Calculated properties

Q: What does PBEsol give for rhombohedral In4Al3P5Bi2 (R3m, no. 160)?
A: The density of states within about 0.4 eV of the Fermi level is 0.334 states/eV per atom.

Q: What does PET-OMat-S (machine-learned potential) give for tetragonal TiNb2Al (P4_2/mmc, no. 131) (remark: without LO-TO splitting)?
A: The highest zone-center phonon is 291 cm⁻¹.

Task: estimate the HSE06+D3(BJ) result for triclinic C12H10Cl2ZnN2O4 (P-1, no. 2) (cell parameters taken from C12H10Cl2HgN2O4).
Answer: calculated smallest direct gap 4.084 eV and hole mass (harmonic mean over directions) 3.325 m_e

Task: estimate the HSE06+BSE result for PbTiGeO5 (C2/c).
Answer: reflectance at 589 nm 17.99 % and refractive index at 589 nm 2.473

Q: What does MACE-MPA-0+D3(BJ) (machine-learned potential) give for triclinic C3S8 (P-1, no. 2) (at 3 GPa) (remark: without LO-TO splitting)?
A: The highest zone-center phonon is 1417 cm⁻¹.

Q: What does rev-vdW-DF2 give for trigonal Cu6Hf2TaAs6 (P-31m, no. 162)?
A: The calculated band gap is 0.00 eV.

Q: What does r2SCAN give for monoclinic Mo4WAl (C2/m, no. 12) (+1% isotropic strain within the (001) plane)?
A: The lattice constant a is 9.991 Å, the lattice constant b is 3.177 Å, the lattice constant c is 6.278 Å, the density is 10.49 g/cm³, the mean distance to the nearest neighbour is 2.692 Å and the shortest distance from Mo to its first shell of neighbours is 2.665 Å.

Task: estimate the r2SCAN result for monoclinic TaMo4 (C2/m, no. 12).
Answer: volume 16.1 Å³ per atom

Task: estimate the r2SCAN result for tetragonal LaCdIn2Al4 (P4/mmm, no. 123) (under uniaxial strain of -1.5% in the [110] direction).
Answer: density of states within about 0.2 eV of the Fermi level 0.321 states/eV per atom, energy relative to the unstrained cell 0.771 meV/atom and uniaxial stress, positive in tension -0.739 GPa

Experimentally, unstrained CdS (wurtzite, zincblende) has a hole mass of 0.8 m_e (300 K).
Q: What does LDA give for zinc-blende CdS (F-43m) (+3% uniaxial strain along [110], other dimensions held)?
A: The hole mass (harmonic mean over directions) is 0.258 m_e, the energy relative to the unstrained cell is 6.401 meV/atom and the uniaxial stress, positive in tension is 2.858 GPa.

Task: estimate the r2SCAN result for rhombohedral TaNb3Mo3Al (R3, no. 146).
Answer: formation energy -0.15 eV per atom

Task: estimate the SCAN result for orthorhombic Sc4Te3Se (Cmmm, no. 65) (under uniaxial strain of +2.4% in the [100] direction).
Answer: density of states within about 0.2 eV of the Fermi level 0.611 states/eV per atom

Q: What does r2SCAN give for monoclinic In5BAs6 (Pm, no. 6) (+2% isotropic strain within the (001) plane)?
A: The calculated band gap is 0.00 eV.

Task: estimate the PBEsol result for rhombohedral RbAuF6 (R-3, no. 148) (+1% isotropic strain within the (0001) plane).
Answer: energy relative to the unstrained cell -0.265 meV/atom and mean in-plane stress, positive in tension 0.304 GPa

Task: estimate the rVV10 result for MnCl2 (Cmc21).
Answer: calculated band gap 1.78 eV

Q: What does PET-MAD-S 1.6 (machine-learned potential) give for trigonal Mg3Zn3S2Se4 (P3m1, no. 156)?
A: The shear modulus (Hill average) is 22.99 GPa, the Young's modulus (Hill average) is 60.81 GPa, the elastic constant C11 is 91.13 GPa, the elastic constant C12 is 43.12 GPa, the elastic constant C13 is 35.98 GPa and the elastic constant C33 is 100.5 GPa.

Task: estimate the rVV10 result for cubic UFe4Al (F-43m, no. 216) (remark: doubtful).
Answer: volume 14.0 Å³ per atom

Q: What does HSE06 give for Ir7Sn (Fm-3m) (+2.4% uniaxial strain along [110], other dimensions held)?
A: The calculated band gap is 0.00 eV.

Task: estimate the HSE12s result for trigonal SnGeSSe3 (P3m1, no. 156) (+0.8% isotropic strain within the (0001) plane).
Answer: calculated smallest direct gap 1.101 eV

Q: What does r2SCAN give for orthorhombic Hf3NbO8 (Cmmm, no. 65) (under uniaxial strain of +1% in the [001] direction)?
A: The longest distance from Nb to its first shell of neighbours is 2.176 Å and the mean transverse strain is -0.369 %.

Q: What does MACE-MPA-0 (machine-learned potential) give for tetragonal Pb3CdS4 (P4/mmm, no. 123) (P4/mmm-type ordering)?
A: The volume is 25.8 Å³ per atom.

Task: estimate the PBEsol result for monoclinic Cu2CdSnS4 (C2, no. 5).
Answer: volume 20.7 Å³ per atom

When unstrained MnB (Pnma) is measured, the band gap is 0 eV (a metal, no gap).
Task: estimate the HISS result for CrB-type MnB (+2% isotropic strain within the (001) plane).
Answer: calculated band gap 0.00 eV

Q: What does HSE06 give for monoclinic Ni3Sb4 (C2/m, no. 12) (at 7.5 GPa)?
A: The calculated band gap is 0.00 eV.

Q: What does PBEsol give for Ti4ZrSiN2 (P-6m2)?
A: The formation energy is -1.20 eV per atom.

Q: What does PBEsol give for monoclinic Sn6SSeTe4 (Cm, no. 8)?
A: The volume is 32.6 Å³ per atom.

Q: What does r2SCAN give for cubic ZrSc3N4 (Pm-3m, no. 221)?
A: The lattice constant a is 4.525 Å, the density is 5.056 g/cm³ and the mean distance to the nearest neighbour is 2.263 Å.

Q: What does r2SCAN give for monoclinic PbGe3O8 (C2/m, no. 12) (under uniaxial strain of +0.8% in the [010] direction)?
A: The hole mass (harmonic mean over directions) is 1.446 m_e, the energy relative to the unstrained cell is 0.680 meV/atom and the uniaxial stress, positive in tension is 2.793 GPa.

Task: estimate the HSE06 result for orthorhombic Pb3CdSe4 (Amm2, no. 38) (at 4 GPa).
Answer: onset of strong absorption (10 per μm) 1.845 eV, reflectance at 589 nm 49.37 %, refractive index at 193 nm 1.202 and extinction coefficient at 193 nm 2.032

Q: What does PET-MAD-S 1.6 (machine-learned potential) give for tetragonal Ca2MgAg4Cd3 (P-4m2, no. 115)?
A: The lowest optical phonon at the zone centre (negative if imaginary) is 43.11 cm⁻¹.

Q: What does PET-MAD-S 1.6 (machine-learned potential) give for tetragonal Cd2LaInSi (I4mm, no. 107) (remark: without LO-TO splitting)?
A: The highest zone-center phonon is 301 cm⁻¹.

Task: estimate the HSE06 result for hexagonal Hf6CdBi2 (P-62m, no. 189).
Answer: calculated band gap 0.00 eV